According to r²SCAN, Zn substituting for N in PtN2 (Pa-3) (1 in 16) has a computed HOMO-LUMO gap of 0.000 eV.
According to mBEEF, a neutral Mo vacancy (site 2 of 2) in TiMo3Te8 (P-6m2) (36-atom cell) has a DOS within ~0.4 eV of E<sub>F</sub> of 0.494 states/eV per atom.